First-principles data

| crystal | space group | case | functional | average nearest-neighbor outward relaxation at the defect site [angstrom] | maximum atomic displacement in the host lattice [angstrom] |
|---|---|---|---|---|---|
| Pb3Ti2SnO9 | Cmm2 | neutral O vacancy (next to 2 Ti), 30-atom cell | GGA-PBE | 0.158 | 0.293 |
| Na2PtC2 | P-3m1 | neutral Na vacancy, 30-atom cell | r²SCAN | 0.071 | 0.285 |
| Al₂NP | R3m | Va_P⁰, 28-atom simulation cell | GGA-PBEsol | -0.230 | 0.362 |
| NbMoS₂Se₂ | P6̄m2 | Mo_Se⁰, 24-atom simulation cell | rev-vdW-DF2 | -0.191 | 0.233 |
| hafnium tin nitride Hf₃Sn₃N₈ | R3̄m | Va_N⁰ (next to 3 Hf and 1 Sn), 28-atom simulation cell | GGA-PBEsol | 0.005 | 0.184 |
| In₃P₂As | P3m1 | Va_In⁰ (site 4 of 6), 36-atom simulation cell | LDA | -0.337 | 0.607 |
| sodium lithium niobium oxide NaLiNb₂O₆ | R3 | Va_O⁰ (4-fold site), 40-atom simulation cell | GGA-PBEsol | 0.033 | 0.150 |
| HgZnSSe | P3m1 | Va_S⁰, 36-atom simulation cell | GGA-PBEsol | -0.054 | 1.743 |
| SiGe | C2/c | Ge_Si⁰, 64-atom simulation cell | GGA-PBEsol | 0.038 | 0.039 |
| indium gallium aluminum antimonide InGaAlSb₃ | P3m1 | Va_Sb⁰ (next to 1 Al and 3 In), 24-atom simulation cell | GGA-PBEsol | -0.340 | 0.533 |
| Sc₂AsPO₈ | I4̄m2 | Va_O⁰ (next to 1 P), 48-atom simulation cell | GGA-PBE | -0.136 | 0.139 |
| Zn₂SSe | P4̄m2 | Va_S⁰, 32-atom simulation cell | GGA-PBEsol | -0.240 | 0.589 |
| thallium indium disulfide-II | - | In_Tl⁰, 28-atom simulation cell | GGA-PBEsol | -0.014 | 0.014 |
| cadmium indium gallium oxide CdInGaO₄ | Imma | Va_In⁰, 28-atom simulation cell | GGA-PBE | 0.157 | 0.201 |
| Ga | Cmce | neutral Ga vacancy, 32-atom cell | GGA-PBE | -0.245 | 0.831 |
| indium gallium sulfide InGaS₂ | R3m | Ga_In⁰, 28-atom simulation cell | PBE+D3(BJ) | -0.162 | 0.170 |
| NaO | P-62m | neutral O vacancy (site 1 of 2), 36-atom cell | GGA-PBE | -0.109 | 0.197 |
| scandium gold indium oxide ScAu₂InO₄ | P3̄m1 | Va_O⁰ (next to 1 Au and 3 Sc), 32-atom simulation cell | GGA-PBE | -0.196 | 0.919 |
| Hf3ZrO8 | P-4m2 | neutral Hf vacancy (site 2 of 2), 48-atom cell | GGA-PBEsol | 0.098 | 0.181 |
| Ge₂SiC | P4̄m2 | Ge_Si⁰, 32-atom simulation cell | r²SCAN | 0.030 | 0.030 |
| Mg₆S₃SeTe₂ | Pmm2 | S_Te⁰ (site 2 of 2), 24-atom simulation cell | GGA-PBEsol | -0.249 | 0.259 |
| MoPt2-type VNi₂ | - | Va_V⁰, 27-atom simulation cell | r²SCAN | -0.040 | 0.201 |
| bismuth iron aluminum oxide BiFe₂AlO₆ | R3 | Va_Al⁰, 40-atom simulation cell | GGA-PBE | 0.294 | 0.449 |
| Mg₃HgS₂Se₂ | Pmm2 | Se_Hg⁰, 32-atom simulation cell | GGA-PBE | -0.006 | 0.275 |
| cesium potassium fluoride CsKF₂ | P4/mmm | Va_Cs⁰, 32-atom simulation cell | GGA-PBEsol | 0.058 | 0.171 |
| platinum mercury lead silicide Pt₁₀HgPbSi₂ | Pmmm | Pb_Pt⁰ (site 3 of 4), 28-atom simulation cell | GGA-PBEsol | 0.079 | 0.226 |
| cadmium zinc telluride Cd₂ZnTe₃ | P3m1 | Va_Te⁰ (site 4 of 6), 36-atom simulation cell | GGA-PBE | 0.026 | 0.995 |
| InGa₂SbBi₂ | P3m1 | Va_Sb⁰, 24-atom simulation cell | r²SCAN | -0.348 | 0.813 |
| SnGeTe₂ | P4/mmm | Va_Te⁰ (next to 2 Ge and 4 Sn), 32-atom simulation cell | GGA-PBEsol | -0.155 | 0.273 |
| Pb₄SSeTe₂ | Pmm2 | S_Te⁰ (site 1 of 2), 32-atom simulation cell | r²SCAN | -0.139 | 0.314 |
| SnSi₃Ge₄ | I2₁2₁2₁ | Va_Si⁰ (site 1 of 3), 32-atom simulation cell | GGA-PBEsol | -0.284 | 0.396 |
| Cd₅Se₄Te | Cm | Va_Se⁰ (site 4 of 4), 30-atom simulation cell | GGA-PBE | -0.275 | 0.907 |